Computed values

At the ωB97M-V//ωB97X-D3(BJ) level, the gas-phase dissociation RhCp(CO)(PH3)⁻ → Rh(CO)(PH3)⁻ + Cp (remark: not checked against measurements) shows a dissociation energy (T = 0 K) of 2.56 eV. According to ωB97M-V//ωB97X-D3(BJ), the unimolecular decomposition of the free HfCl(NH₂)₃ cation to Cl + Hf(NH₂)₃⁺ (remark: not checked against measurements) has a dissociation energy (T = 0 K) of 2.51 eV. According to ωB97M-V//ωB97X-D3(BJ), the gas-phase dissociation AlCl2(Me-amd)⁺ → AlCl2⁺ + Me-amd (Me-amd: N,N'-dimethylacetamidinato) (remark: not checked against measurements) has a dissociation energy (T = 0 K) of 4.78 eV. According to ωB97M-V//ωB97X-D3(BJ), the gas-phase dissociation P(tBu)Cl2⁺ → P(tBu)Cl + Cl⁺ (remark: not checked against measurements) has a dissociation energy (T = 0 K) of 7.85 eV. At the ωB97M-V//ωB97X-D3(BJ) level, cleavage of free Pt(CO)₂⁺ into Pt(CO) and CO with the charge remaining on Pt(CO) (remark: not checked against measurements; unsure, as CCSD(T) disagrees) shows a dissociation energy (T = 0 K) of 2.14 eV. According to ωB97M-V//ωB97X-D3(BJ), the gas-phase dissociation SnEt⁺ → Sn + C2H5⁺ (remark: not checked against measurements; an atom's spin-orbit lowering may be too small) has a dissociation energy (T = 0 K) of 3.38 eV. According to ωB97M-V//ωB97X-D3(BJ), the dissociation of SiHFBrI⁻ into SiFBrI⁻ and H in the gas phase (remark: not checked against measurements) has a dissociation energy (T = 0 K) of 1.58 eV. According to ωB97M-V//ωB97X-D3(BJ), the gas-phase dissociation InMe(nBu)⁺ → In(nBu) + CH3⁺ (remark: not checked against measurements) has a dissociation energy (T = 0 K) of 5.40 eV. At the ωB97M-V//ωB97X-D3(BJ) level, the gas-phase dissociation Sc(OMe)⁺ → Sc + OCH3⁺ (rearranged) (remark: not checked against measurements; unsure, as CCSD(T) disagrees) shows a dissociation energy (T = 0 K) of 5.40 eV. At the ωB97M-V//ωB97X-D3(BJ) level, the gas-phase dissociation SiF(OMe)2⁻ → SiF(OMe) + OCH3⁻ (remark: not checked against measurements) shows a dissociation energy (T = 0 K) of 2.94 eV. According to ωB97M-V//ωB97X-D3(BJ), the gas-phase dissociation Co(SiCl3)(CO)⁺ (rearranged) → Co(CO)⁺ + SiCl3 (remark: not checked against measurements) has a dissociation energy (T = 0 K) of 2.17 eV. According to ωB97M-V//ωB97X-D3(BJ), NH₃⁺ formation by elimination of neutral AlCl from gas-phase AlCl(NH₃)⁺ (remark: not checked against measurements) has a dissociation energy (T = 0 K) of 3.20 eV. According to ωB97M-V//ωB97X-D3(BJ), the gas-phase reaction SnF₂(OH)⁻ → SnF(OH) + F⁻ (remark: not checked against measurements) has a dissociation energy (T = 0 K) of 3.09 eV. According to ωB97M-V//ωB97X-D3(BJ), the gas-phase dissociation Ti(NMe2)3⁺ → Ti(NMe2)2 + NMe2⁺ (remark: not checked against measurements; a ground state's spin is unsure; the ion is taken intact, though it has a lower isomer) has a dissociation energy (T = 0 K) of 6.63 eV. According to ωB97M-V//ωB97X-D3(BJ), the gas-phase dissociation Si(OMe)⁺ → Si + OCH3⁺ (rearranged) (remark: not checked against measurements) has a dissociation energy (T = 0 K) of 5.69 eV. According to ωB97M-V//ωB97X-D3(BJ), the unimolecular decomposition SnCl₂(NH₂)⁻ → NH₂ + SnCl₂⁻ in vacuum (remark: not checked against measurements) has a dissociation energy (T = 0 K) of 3.08 eV.